First-principles data

* am-InGaZnO4, O atom (bonded to 2 In and 2 Zn; 3.60 Å from the defect) at interstitial H (charge -1; as a hydroxyl; nearest metals Ga at 2.7 Å, In at 2.8 Å, In at 2.8 Å, Zn at 2.9 Å and In at 2.9 Å): LAK on r²SCAN geometries (remark: such values missed their lab check; a learned potential made the glass; it may ionize in a larger cell; metals trap two of the electrons, and in HSE06 such forms are almost never as stable as charge +1) electric quadrupole coupling constant C_Q of the O-17 nucleus 1.99 MHz